Simulation summary

crystal & system & method & remark & result \\
\hline
dissociative electron attachment to gas-phase CHF$_2$Br yielding H⁻ and CF$_2$Br & - & r2SCAN-D4//ωB97X-D3(BJ) & not checked against measurements & thermochemical threshold energy at 0 K 3.34 eV \\
reaction Al(CH3)3* → Al(CH3)2* + CH3* on Al-terminated RuAl(100) precovered with 2.5 acac per nm² & 1.61 nm² cell, acac: acetylacetonate & RPBE//rev-vdW-DF2 & it binds differently on the clean surface; the clean surface's cell may differ in width & energy of the transition state less that on the clean surface, both relative to the gas 1.48 eV \\
gas-phase reaction GaMe2(NiPr2) → GaHMe2 + iPrN=CMe2 & - & transition-state theory on r2SCAN-D4//PBE0-D3(BJ) & not checked against measurements & log10 of the high-pressure rate constant in s⁻¹ (200 °C) -0.5; log10 of the high-pressure rate constant in s⁻¹ (300 °C) 1.9; log10 of the high-pressure rate constant in s⁻¹ (400 °C) 3.6 \\
Co$_2$(CO)$_8$ adsorbed on the bare (111) facet of Cu & molecular adsorption, coverage 1.14 nm⁻² & r2SCAN+rVV10 & at best metastable, as a reacted form is lower in r2SCAN+rVV10 & net Bader charge on the adsorbate -0.85 e; work function change on adsorption 0.23 eV \\
quartz-type GeO$_2$ & interstitial silicon atom & r²SCAN & this charge state isn't settled & distance from the Si atom to its nearest neighbour, O (charge 0) 1.61 Å \\
gaseous SiH3CH2CHCH2 & p = 10 Pa, p(N$_2$) = 100 Pa & unimolecular rate theory on CCSD(T)//PBE0-D3(BJ) & the same calculation in ωB97M-V missed its lab check on main-group rates; faster routes may be missing; the program warned about an electronic state & log10 of an upper bound on the total one-step unimolecular decomposition rate in s⁻¹ (100 °C) -24.1; log10 of an upper bound on the total one-step unimolecular decomposition rate in s⁻¹ (200 °C) -15.2; log10 of an upper bound on the total one-step unimolecular decomposition rate in s⁻¹ (300 °C) -9.4; log10 of an upper bound on the total one-step unimolecular decomposition rate in s⁻¹ (400 °C) -5.4; temperature at which an upper bound on the total one-step unimolecular decomposition rate reaches 0.01 s⁻¹ 515 °C \\
the reaction RuCl2(CO)3* + SiCl3* → RuCl(CO)3* + SiCl4* on Ru/Si-terminated CsCl-type RuSi(110) & - & RPBE//rev-vdW-DF2 & only an estimate, as no saddle converged; further bonds break past the saddle & activation barrier from the separately adsorbed reactants 0.62 eV \\
interstitial Ga in amorphous Si$_4$O$_5$N$_2$ & charge state q = +1, electron chemical potential at midgap, average over the cells' most stable sites & HSE06 on r2SCAN geometries & not checked against measurements; a learned potential made the glass & solution energy (against a free Ga atom) -1.86 eV \\
Si(110) surface with H termination & reaction H(g) + H* → H2(g) (abstraction by a radical) at a surface Si atom, 1.25 nm² surface cell & ωB97M-V//r2SCAN+rVV10 & not checked against measurements & reaction energy (from the separated reactants to the separated products) -0.99 eV; reaction energy (from the separated reactants to the adsorbed products, before desorption) -1.03 eV; desorption energy of the gaseous product 0.04 eV \\
As dangling bond with one As, one Ga and one In back-bond near the Al$_2$O$_3$/As-terminated In$_{0.5}$Ga$_{0.5}$As(001) interface & 1.4 Å into the In0.5Ga0.5As from interface 2, the lower As-terminated (001) face of In0.5Ga0.5As against Al2O3, total charge 0, reaction: As• + NH3 → As-NH2 + H & LC-ωPBE & one path at one site in one model; the bonds that change differ from those named; the released atom ends up bonded, not free; the products have a lower arrangement; not checked against measurements & reverse barrier 0.53 eV; reaction energy (final less initial state) 0.40 eV \\
bare Ru(0001) & (cyclopentadienyl)trimethoxohafnium adsorbed on a full inhibitor layer of (dimethylamino)trimethylsilane (bound by SiMe3(NMe2) → SiC5H14N* + ½ H2; 1.9 per nm²), 1.57 nm² cell, gas at 10 Pa & transition-state theory on rev-vdW-DF2//r2SCAN+rVV10 & not checked against measurements; with estimated vibrations & log10 of the equilibrium fractional coverage by the intact molecule, ignoring reactions (250 °C) -13.3 \\
gas-phase dissociative electron attachment e⁻ + MgEt(OH) → Mg(OH) + C2H5⁻ & - & ωB97M-V//ωB97X-D3(BJ) & not checked against measurements & thermochemical threshold energy at 0 K 2.75 eV \\
SiO$_2$ (amorphous) & reaction Si-O + HCl → Si-Cl + H-O of one molecule with one Si-O bond, for one representative 1.61 Å Si–O bond, attacked Si coordinated by 4 O, leaving O by 2 Si, Si–O–Si angle 158° & rev-vdW-DF2 on r2SCAN+rVV10 geometries & barely checked against measurements; a learned potential made the glass; probably about 0.2 eV too low, to judge by coupled cluster on molecules & transition-state energy (relative to the free gas and the empty glass) 1.47 eV; activation barrier (from the molecule's lowest state beside the bond) 1.31 eV \\
amorphous In-Ga-Zn-O (In:Ga:Zn = 1:3:6) & In atom (with a share of the trapped electrons; neighbours O at 2.16, 2.18, 2.24 and 2.43 Å; nearest metal Zn at 2.60 Å; 5.08 Å from the defect) at interstitial H (charge -1; as a hydroxyl; nearest metals Zn at 2.4 Å, Ga at 2.4 Å, Zn at 2.6 Å, Ga at 2.9 Å and Zn at 3.2 Å) & r²SCAN & such values missed their lab check, which had only other elements; a learned potential made the glass; it may ionize in a larger cell; metals trap two of the electrons, and in HSE06 such forms are almost never as stable as charge +1 & quadrupole coupling C_Q of ¹¹⁵In -393 MHz; field-gradient asymmetry η 0.07 \\
interstitial O in amorphous InGaZnO4 & at a site where it rests at charge 0 as a peroxide ion, with O bonded to In at 2.22 Å, and O bonded to Ga at 1.92 Å, Ga at 2.08 Å, In at 2.39 Å, Fermi level at the conduction band minimum, against ½O2 & DD-PBE0 & a learned potential made the glass; not checked against measurements, and a related check on crystals missed; a single hole may be bound too weakly; one site in one model; includes a lasting rearrangement of the glass & formation energy (charge -1) -0.15 eV \\
the gas-phase dissociative electron attachment e⁻ + GaOF → GaF + O⁻ & - & ωB97M-V//ωB97X-D3(BJ) & not checked against measurements & thermochemical threshold energy at 0 K 1.16 eV \\
SiClI$_2$* dissociation into SiI$_2$* and Cl* on the Si-terminated C49-TiSi$_2$(021) surface (a < c < b) & - & harmonic transition-state theory on RPBE//rev-vdW-DF2 & an adsorbate has partly split; the barrier may be far too high, as the path may not begin at the reactant's lowest pose & log10 of the backward rate constant in s⁻¹ (300 °C, per site at unit coverages) 3.5 \\
free-standing brookite TiO$_2$(210) slab with 3 cation layers & clean slab, indexed to a 9.2 × 5.4 × 5.1 Å bulk cell & r2SCAN+rVV10 & not checked against measurements; the k-mesh can miss a band edge & ionisation energy (mean of both faces) 7.66 eV; electron affinity (mean of both faces) 4.71 eV; calculated band gap (counting any surface states) 2.95 eV \\
amorphous In-Ga-Zn-O (In:Ga:Zn = 1:3:2) & O atom (bonded to 2 In and 1 Ga; 2.99 Å from the defect) at interstitial H (charge -1; as a hydroxyl; nearest metals Ga at 2.4 Å, Ga at 2.5 Å, Ga at 2.5 Å, Ga at 2.7 Å and In at 3.3 Å) & LAK on r2SCAN geometries & such values missed their lab check; a learned potential made the glass; it may ionize in a larger cell; metals trap two of the electrons, and in HSE06 such forms are almost never as stable as charge +1; the sign means little, as η is near 1 & quadrupole coupling C_Q of ¹⁷O 4.61 MHz \\
amorphous In-Ga-Zn-O (In:Ga:Zn = 1:1:4) & Zn atom (bonded to 5 O; 3.11 Å from the defect) at an O vacancy (charge +2; the missing O was bonded to 1 Ga and 3 Zn; nearest metals Zn at 2.2 Å, Zn at 2.4 Å, Ga at 2.4 Å, Zn at 2.6 Å and Ga at 3.1 Å) & HSE06 on r2SCAN geometries & such values missed their lab check; a learned potential made the glass & quadrupole coupling C_Q of ⁶⁷Zn -6.5 MHz \\
gas-phase reaction Ti(SiMe3)(NMe2)3 → Ti(NMe2)3 + SiMe3 & - & PBE0-D3(BJ) & not checked against measurements & bond dissociation enthalpy at 298 K 221.5 kJ/mol; reaction entropy at 298 K and 1 bar 192 J/(mol K) \\
a-Si$_3$N$_4$ surface bearing 4.3 NH$_2$ groups and 4.3 NH groups per nm² & reaction SiMe2Cl2 → SiC2H6Cl* + Cl* (SiMe2Cl2 = dichlorodimethylsilane), 1.16 nm² supercell & ωB97M-V//r2SCAN+rVV10 & not checked against measurements; its edge-sharing tetrahedra may be unusually reactive; one patch of a glass that a learned potential made; the slab has a lower form & reaction energy (from the separated reactants to the adsorbed products) -0.81 eV \\
gaseous ZnEt(SiMe3) & name: ethyl(trimethylsilyl)zinc & PBE0-D3(BJ)//ωB97X-D3(BJ) & not checked against measurements; the ion is at best metastable & adiabatic electron affinity -0.17 eV; anion vertical detachment energy 0.39 eV \\
unsupported (100) nanosheet comprising 6 cationic layers of orthorhombic Pca21-HfO$_2$ & unpassivated film, lattice optimized in the film plane, pre-relaxation areas, c is the polar axis & HSE06 on r2SCAN+rVV10 geometries & not checked against measurements & energy of the crystal that it was cut from relative to the bulk monoclinic (P21/c) phase 72.4 meV per cation \\